When tetragonal BiYOS2 (P4/nmm, #129) is calculated with r2SCAN+rVV10, the crystal density is 5.91 g/cm^3, the energy above the convex hull of competing phases is 56 meV atom⁻¹ and the energy of cohesion is 5.13 eV/atom.
We ran r2SCAN meta-GGA on orthorhombic Cs2PoS2 (Immm, #71) and found that its crystal density is 5.05 g/cm^3, its energy above the convex hull of competing phases is -47 meV atom⁻¹ and its energy of cohesion is 2.88 eV/atom.
When Mg5CdTe2O12 (P1) is calculated with r2SCAN meta-GGA, the crystal density is 4.93 g/cm^3, the energy above the convex hull of competing phases is 14 meV atom⁻¹ and the energy of cohesion is 4.57 eV/atom.
We ran r2SCAN meta-GGA on orthorhombic IrBaB (Cmce, #64) and found that its crystal density is 8.74 g/cm^3, its energy of cohesion is 5.65 eV/atom and its density of states at the Fermi level is 0.342 per eV per atom.
We ran r2SCAN meta-GGA on cubic PtMg (P213, #198) and found that its crystal density is 11.36 g/cm^3, its energy above the convex hull of competing phases is 162 meV atom⁻¹, its energy of cohesion is 4.45 eV/atom and its density of states at the Fermi level is 0.38 per eV per atom.
We ran r2SCAN meta-GGA on tetragonal Al5Ga4K3 (I-4m2, #119) and found that its crystal density is 2.96 g/cm^3, its energy above the convex hull of competing phases is -6 meV atom⁻¹ and its energy of cohesion is 2.79 eV/atom.
When TaH2 (P63mc) is calculated with r2SCAN meta-GGA, the crystal density is 13.19 g/cm^3, the energy above the convex hull of competing phases is -7 meV atom⁻¹ and the density of states at the Fermi level is 0.21 per eV per atom.
When Al3AsSe3 (Cm) is calculated with r2SCAN+rVV10, the crystal density is 3.86 g/cm^3, the energy above the convex hull of competing phases is 13 meV atom⁻¹ and the energy of cohesion is 4.07 eV/atom.